Simulation summary

DFT (r2SCAN) run on Cu1 F6 Li1 (R-3, No. 148) finished: total magnetic moment per atom = 0.0 Bohr magnetons per atom
r2SCANh run on B1 P1 S3 (R3, No. 146) finished: total magnetic moment per atom = 0.0 Bohr magnetons per atom